First-principles data

WC run on Ni3PO7 (R3m) (remark: not the ground state; doubtful) finished: average DOS within approximately ±0.4 eV of the Fermi level = 0.668 states/eV per atom
DFT (r2SCAN) run on CdCr2VO6 (R3), R3 order with 75% unlike pairs (remark: doubtful: the run may have ended in a false, metastable or unconverged electronic or spin state) finished: average DOS within approximately ±0.4 eV of the Fermi level = 0.298 states/eV per atom, relative energy vs. the R3 ordering with 100% heteroatomic pairs = 9.644 meV/atom